Calculations on orthorhombic CoTiSr4O8 [Cmmm] with r2SCAN+rVV10 yield a highest spin moment of any atom of 0.825 μB.
With HSE06, we obtain for a neutral In vacancy (next to 4 Sb) in In3Ga3PSb5 [Pmm2] (24-atom cell) a density of states N(E) averaged over approximately EF ± 0.4 eV of 0.286 states/eV per atom.
Calculations on a neutral Ge vacancy in Ti3Ge [Pm-3n] (32-atom cell, Ge-rich) with r2SCAN yield an E_f of 4.52 eV.
With PBEsol, we obtain for a (100)-oriented tetragonal Ni2TbGe2 surface [I4/mmm] (4.0 Å film) a calculated electronic band gap of 0.00 eV.